First-principles data

We ran r2SCAN on IrAu2Sn4 (C2/m) and found that its volume-specific absorption cross-section σ_abs/V of a small sphere in H₂O (400–700 nm) is 13 μm²/μm³ and its volume-specific absorption cross-section σ_abs/V of a small sphere in H₂O (700–1350 nm) is 4.3 μm²/μm³.

When CaNiAl9 (P6_3/mmc) is calculated with r2SCAN, the DOS(EF) is 0.29 per eV per atom.

When HfAuZn2 (Cmcm) is calculated with r2SCAN, the Drude plasma frequency is 4.75 eV, the Fermi velocity vF (rms) is 4.85 ×10⁵ m/s, the figure of merit ρ0λ is 12.1 ×10⁻¹⁶ Ω m², the minimum unscreened plasma frequency is 3.03 eV, the plasma frequency along the direction where it is highest is 6.01 eV and the electrical resistivity times electron mean free path (ρ·λ) for transport along the best axis is 8.17 ×10⁻¹⁶ Ω m².

We ran r2SCAN on Sc2AuSi2 (P4/mbm) and found that its reflectance (λ = 450 nm) is 46 %, its reflectance (λ = 550 nm) is 46 %, its reflectance (λ = 633 nm) is 49 % and its reflectance (λ = 650 nm) is 49 %.

We ran r2SCAN+rVV10 on C13H9BF2N2O (Cc) and found that its carbon 2p occupation number per atom is 2.7, its occupied C 2p band center relative to the valence band maximum is -4.83 eV, its hydrogen 1s occupation number per atom is 0.7, its occupied H 1s band center relative to the valence band maximum is -6.49 eV, its boron 2p occupation number per atom is 1.1 and its occupied B 2p band center relative to the valence band maximum is -6.87 eV.

We ran r2SCAN on LaCu3P2 (C2/m) and found that its calculated band-gap energy is 0.00 eV.

When BaZn2Ga2 (I4/mmm) is calculated with r2SCAN, the imaginary part of the interband dielectric function at 0.5 eV is 34, the imaginary part of the interband dielectric function at 0.75 eV is 22, the imaginary part of the interband dielectric function at 1 eV is 17, the imaginary part of the interband dielectric function at 1.25 eV is 16, the imaginary part of the interband dielectric function at 1.5 eV is 16 and the imaginary part of the interband dielectric function at 2 eV is 18.

We ran r2SCAN on Ir3PtGa4 (P4/mmm) and found that its L* value is 76, its a* is 3, its CIE b* is 8 and its C* (CIELAB color) is 9.